When the (100) facet of In$_{4}$SbTe$_{3}$ (I4/mmm) (slab thickness = 6.1 Å) is calculated with r2SCAN+SOC, the electronic DOS in a window of about ±0.2 eV centered on the Fermi energy is 0.274 states/eV per atom.
We ran r2SCAN+SOC on the (101) surface of Ta3W4 (I4/mmm) (9.5 Å film) and found that its electronic DOS in a window of about ±0.2 eV centered on the Fermi energy is 0.849 states/eV per atom.
When the (100) facet of Mo$_{9}$W$_{2}$ (C2/m) (slab thickness = 9.6 Å) is calculated with DFT-r2SCAN, the electronic DOS in a window of about ±0.2 eV centered on the Fermi energy is 0.767 states/eV per atom.
We ran DFT-PBEsol on the (001) facet of Cu$_{2}$Ag$_{7}$ (P$\bar{1}$) (slab thickness = 12.0 Å) and found that its electronic DOS in a window of about ±0.2 eV centered on the Fermi energy is 0.255 states/eV per atom.
We ran TM on a (010) thin film of PtIr$_{2}$ (t ≈ 12 Å, outermost Ir atoms replaced with Co) and found that its electronic DOS in a window of about ±0.2 eV centered on the Fermi energy is 1.211 states/eV per atom, its spin polarization around the Fermi energy is 3.50 % and its highest spin moment of any atom is 1.941 μB.
We ran BEEF-vdW on the (11$\bar{2}$0) facet of Cu$_{3}$Ag (R$\bar{3}$m) (slab thickness = 5.3 Å) and found that its electronic DOS in a window of about ±0.2 eV centered on the Fermi energy is 0.339 states/eV per atom.
We ran OFR2 on GaCuSrN (P4/nmm) (remark: doubtful) and found that its electronic DOS in a window of about ±0.2 eV centered on the Fermi energy is 0.276 states/eV per atom.
When Pd$_{4}$Pt$_{4}$Fe (I4/mmm) is calculated with DFT-PBEsol, the electronic DOS in a window of about ±0.2 eV centered on the Fermi energy is 1.059 states/eV per atom, the spin polarization around the Fermi energy is -7.22 % and the highest spin moment of any atom is 3.284 μB.